Simulation summary

We ran r2SCAN+rVV10 on C₁₄H₂₀Cl₄N₂O₄U [P1̄] and found that its energy offset between the first and second valence bands is 0.39 eV. When Ac₂K₂O₁₀Ti₃ [I4/mmm] is calculated with r2SCAN shifted to the HSE06 gap, the direct optical absorption onset E_onset at 1 μm⁻¹ is 4.20 eV, the calculated energy difference ΔE (absorption onset minus band gap) is 0.67 eV, the direct optical absorption onset E_onset at 10 μm⁻¹ is 4.66 eV, the α_direct at λ = 589 nm is 0.00 per μm and the theoretical maximum power conversion efficiency of a 0.5 μm thick solar cell from direct absorption is 0.2 %. We ran r2SCAN meta-GGA on Cu₃GeS₄ [I4̄2m] and found that its ρλ along the worst axis is 21.6 ×10⁻¹⁶ Ω m². When LaNiPtSb2 [P4/nmm] is calculated with r2SCAN meta-GGA, the DOS at the Fermi level is 0.34 per eV per atom. When Lu₂CH₂ [P3̄m1] is calculated with r2SCAN meta-GGA, the avg. Bader vol. (Lu) is 13.6 Å3, the avg. Bader vol. (C) is 17.9 Å3 and the avg. Bader vol. (H) is 8.7 Å3. We ran r2SCAN+U on EuFeP2O7 [P-1] and found that its shortest P–O bond length is 1.50 Å, its shortest Fe–O bond length is 2.02 Å and its shortest Eu–O bond length is 2.45 Å. When As₄TiW [Cm] is calculated with r2SCAN meta-GGA, the spectral reflectance R(λ) at 450 nm is 50 %, the spectral reflectance R(λ) at 550 nm is 49 %, the spectral reflectance R(λ) at 633 nm is 51 % and the spectral reflectance R(λ) at 650 nm is 51 %. When silver orthovanadate [Pmn2₁] is calculated with r2SCAN shifted to the HSE06 gap, the refractive index for 589 nm light polarised parallel to the a-axis is 2.40, the refractive index at 589 nm for light polarized along b is 2.34 and the refractive index n in the crystallographic c direction at λ = 589 nm is 2.44. When Al₈Cu₄Yb [I4/mmm] is calculated with r2SCAN meta-GGA, the avg. Bader vol. (Yb) is 15.7 Å3, the avg. Bader vol. (Cu) is 18.5 Å3 and the avg. Bader vol. (Al) is 13.0 Å3. When K2TcI4Cl2 [C2/m] is calculated with r2SCAN+rVV10, the volume is 34.0 Å3/atom. We ran r2SCAN meta-GGA on O₄Sn₃Sr [P6̄2c] and found that its Bader partial charge averaged over Sr sites is 1.64 e, its Bader partial charge averaged over Sn sites is 1.27 e and its Bader partial charge averaged over O sites is -1.36 e. We ran r2SCAN meta-GGA on LiCe2N3 [Immm] and found that its energy above the convex hull is 13 meV per atom, its cohesive energy E_c is 5.36 eV/atom and its mass per unit volume is 6.05 g cm⁻³. When AgAu₄V [Pmmm] is calculated with r2SCAN meta-GGA, the largest local spin moment inside an integration sphere is 2.33 μB. When CsF₆Pa [R3̄] is calculated with HSE06 hybrid DFT, the calculated smallest valence-to-conduction band separation at the same k-point is 6.74 eV, the calculated E_gap with SO coupling is 6.42 eV and the calculated smallest direct gap including spin–orbit coupling (SOC) is 6.42 eV. When La₂RuZn₂ [C2/m] is calculated with r2SCAN meta-GGA, the avg. Bader vol. (La) is 25.1 Å3, the avg. Bader vol. (Ru) is 25.0 Å3 and the avg. Bader vol. (Zn) is 23.1 Å3. We ran r2SCAN+U on BiCoO₆Pd [P3̄1c] and found that its ω_p is 0.64 eV, its root mean square (RMS) electron velocity on the Fermi surface is 1.51 ×10⁵ m/s, its ρ_0λ product is 255 ×10⁻¹⁶ Ω m², its lowest free-carrier plasma energy is 0.56 eV, its maximum Drude plasma frequency is 0.78 eV and its resistivity–mean free path product along the best axis is 200 ×10⁻¹⁶ Ω m². When In2NpBr6 [P21/c] is calculated with HSE06 hybrid DFT, the calculated smallest valence-to-conduction band separation at the same k-point is 2.00 eV. When Cd₂CsKP₂ [P3̄m1] is calculated with r2SCAN+rVV10, the hole effective mass m_h* in the (001) plane is 0.28 m0 and the hole effective mass along the c axis is 7.0 m0. We ran r2SCAN meta-GGA on FeNbPt₁₄ [P4/mmm] and found that its avg. Bader vol. (Nb) is 11.1 Å3, its avg. Bader vol. (Fe) is 9.4 Å3 and its avg. Bader vol. (Pt) is 15.9 Å3. When CaGa₂Ni [Cmcm] is calculated with r2SCAN meta-GGA, the spectral reflectance R(λ) at 450 nm is 46 %, the spectral reflectance R(λ) at 550 nm is 46 %, the spectral reflectance R(λ) at 633 nm is 55 % and the spectral reflectance R(λ) at 650 nm is 57 %. When CsTlSe4 [Cm] is calculated with r2SCAN+rVV10, the volume is 31.4 Å3/atom. We ran r2SCAN meta-GGA on Au₂Gd₄O₉ [Pbcn] and found that its magnetization M is 0.00 Bohr magnetons per atom. When CaCu4ZnGa2 [R-3m] is calculated with r2SCAN meta-GGA, the Bader partial charge averaged over Ca sites is 1.40 e, the Bader partial charge averaged over Cu sites is -0.35 e, the Bader partial charge averaged over Zn sites is 0.17 e and the Bader partial charge averaged over Ga sites is -0.08 e. When AgGa₂Ni₂ [P4/mbm] is calculated with r2SCAN meta-GGA, the ω_p is 5.19 eV, the root mean square (RMS) electron velocity on the Fermi surface is 5.43 ×10⁵ m/s, the ρ_0λ product is 11.9 ×10⁻¹⁶ Ω m², the lowest free-carrier plasma energy is 4.90 eV, the maximum Drude plasma frequency is 5.73 eV and the resistivity–mean free path product along the best axis is 7.63 ×10⁻¹⁶ Ω m².